## Cr1 Mo3 N4 in P-3m1, neutral O(i) center, 32-atom cell, from the pure elements
PBE results
remark: doubtful
defect formation energy: 1.55 eV